First-principles data

We ran HSE06 on rosiaite-type CaSb₂O₆ (remark: or more) and found that its HSE06 minimum direct CB1–CB2 splitting near the CBM is 3 eV.

We ran r²SCAN on triclinic Cu₂ZnSnSe₃S (010) (#1) and found that its specific surface energy is 0.41 J m⁻².

We ran r²SCAN+rVV10 on Cd3ZnS4 (P-43m) and found that its ρ_calc is 4.70 g/cm^3, its E_hull (compound itself excluded from the hull) is 12 meV/atom and its cohesive energy Ec is 3.06 eV per atom.

When the (1-11) surface of Ba8Sr7Bi8ZnIn8O48 (P1) is calculated with r²SCAN (remark: may be polar), the specific surface energy is 1.04 J m⁻².

When hexagonal Ba₄Nb₂O₉ (#176) is calculated with r²SCAN, the Eb (hydrogenic donor) is 110.1 meV, the hydrogenic donor radius is 4.14 Å and the static relative permittivity εr screening a point charge is 17.6.

We ran PBEsol on tetragonal YZrRu₂ (103) (#123) and found that its specific surface energy is 2.15 J m⁻².

When trigonal AlSiCN (#156) is calculated with r²SCAN+rVV10, the average volume per atom is 10.3 Å^3/atom.

We ran r²SCAN on hexagonal ScNi₅ (#191) and found that its maximum local magnetic moment is 0.53 μB, its μ0M is 0.30 T, its absolute value of the spin polarization at EF is 50 % and its E(lowest non-FM order) − E(FM) is 24 meV per magnetic atom.

We ran PBEsol on orthorhombic Ta₂VB₄ (001) (#71) and found that its specific surface energy is 3.80 J m⁻².

When orthorhombic CaY₂S₄ (001) (#62) is calculated with r²SCAN, the specific surface energy is 0.49 J m⁻².

We ran r²SCAN on trigonal Sr₅Ta₄O₁₅ (#164) and found that its formation energy of a surface O vacancy is 6.08 eV.

We ran r²SCAN+rVV10 on tetragonal AgIn₃As₂Se₂ (001) (#115) and found that its specific surface energy is 0.31 J m⁻².